Crystal; System; Method; Remark; Result
(101) surface of α-cristobalite SiO2 with 4.9 Q³ silanols/nm²; "band of the antisymmetric C-H stretch of CH2 bonded to C and Zn (mixed with the antisymmetric C-H stretch of CH3 bonded to C; one mode per cell) at the reacting site after the step Hf-O-H* + ZnEt2 → Hf-O-ZnEt* + C2H6 (earlier: HfCl4 binds at O-H and loses Cl as HCl, then H2O replaces the grafted group's Cl with OH, releasing HCl (three times)), 1.6 nm² cell"; DFT (PBEsol); "such values missed their lab check in r2SCAN+rVV10; another conformer than in r2SCAN+rVV10; the product may have lower forms"; harmonic frequency ω 2993 cm-1
Ag_Ti defect at a depth of 4.5 Å in Si-terminated C49-TiSi2(021); axes a < c < b; BEEF-vdW on rescaled rev-vdW-DF2 geometries; "the same calculation in rev-vdW-DF2 missed its lab check on pure metals; the real surface would probably be partly covered by its own adatoms"; E_sub (Ag replacing Ti, solid Ag and Ti as references) 4.38 eV
amorphous multicomponent oxide with In, Ga and Zn cations in a mole ratio of 3:2:1; "Ga atom (bonded to 4 O; 3.97 Å from the defect) at interstitial H (charge -1; as a hydroxyl; nearest metals Ga at 2.4 Å, In at 2.8 Å, In at 3.0 Å, In at 3.2 Å and Ga at 3.2 Å)"; LAK on r2SCAN geometries; "such values missed their lab check; a learned potential made the glass; it may ionize in a larger cell; metals trap two of the electrons, and in HSE06 such forms are almost never as stable as charge +1; includes a lasting rearrangement of the glass"; C_Q (e²qQ/h) of ⁷¹Ga 16.1 MHz
the reaction Ir(CH2CHCH2)(CO)3* → Ir(CH2CHCH)(CO)3* + H* on Ir(211) precovered with 5.5 H per nm²; 1.82 nm² cell; harmonic transition-state theory on RPBE//rev-vdW-DF2; may be too fast, as any rise to the separated fragments isn't counted; common logarithm of the reaction probability per surface collision from the gas phase at 300 °C, layer blocking not included -2.6